NbFeP(100) [Pnma, orthorhombic], terminated by half a layer of Nb, with Nb beneath and, on the other side, terminated by half a layer of Nb, with Fe beneath by r²SCAN -> averaged surface energy E_surf 3.09 J m-2, average of the principal surface stresses (mean of both faces, tension positive) 0.9 N/m